Simulation summary

| formula | space group | system | theory | result |
|---|---|---|---|---|
| BaNiO2 | Cmcm | +2.4% biaxial strain in the (100) plane, other dimensions held | r2SCAN meta-GGA | mean biaxial stress (tension positive) 4.498 GPa |
| tetragonal CaMg<sub>2</sub>Au<sub>2</sub> intermetallic | I4/mmm | - | MACE-MPA-0 (machine-learned potential) | single-crystal elastic constant C44 15.14 GPa; Poisson's ratio (Hill) 0.369 |
| monoclinic Sr<sub>4</sub>ZnCdO<sub>6</sub> (strontium zinc cadmium oxide) | C2/m | at p = 6 GPa | vdW-DF-cx | calculated electronic band gap 1.0 eV |
| orthorhombic CdZn<sub>4</sub>S<sub>2</sub>Se<sub>3</sub> | Imm2 | -3% biaxial strain parallel to (100), zero out-of-plane strain | r2SCAN meta-GGA | calculated direct gap E<sub>g</sub>,dir 1.963 eV |
| Ag7Ga3 | C2/m | - | r2SCAN meta-GGA | cell volume per atom 17 Å³/atom |
| orthorhombic In<sub>4</sub>PAsSb<sub>2</sub> | Fmm2 | - | r2SCAN meta-GGA | cell volume per atom 31 Å³/atom |
| orthorhombic Hf<sub>2</sub>ZrVN<sub>4</sub> (hafnium zirconium vanadium nitride) | Pmmm | at p = 6 GPa | HSE06 hybrid DFT | magnetic moment 0.3 Bohr magnetons per atom |
| tetragonal EuSrTi<sub>2</sub>O<sub>6</sub> (europium strontium titanium oxide) | I-42m | at p = 6 GPa | PBEsol+SOC | magnetic moment 0.7 Bohr magnetons per atom |